Calculated properties

Compound  System  Functional  Remark  ⁷¹Ga quadrupole coupling C_Q (eQV_zz/h) [MHz]
amorphous InGaZnO4 cooled from the melt at 3 K/ps  Ga atom (bonded to 4 O; 2.49 Å from the defect) at interstitial H (charge -1; as a hydroxyl; nearest metals Ga at 2.5 Å, Zn at 2.5 Å, In at 2.6 Å, In at 2.6 Å and Zn at 3.3 Å)  HSE06 on r²SCAN geometries  such values missed their lab check; a learned potential made the glass; it may ionize in a larger cell; metals trap two of the electrons, and in HSE06 such forms are almost never as stable as charge +1  -7.2